| formula | space group | method | result |
|---|---|---|---|
| tetragonal CrGa$_2$ intermetallic | P4/mmm | r2SCAN | K$_0$ 73 GPa |
| triclinic rubidium selenide Rb$_3$Se$_5$ | P1 | r2SCAN | magnetic moment 0.0 Bohr magnetons per atom |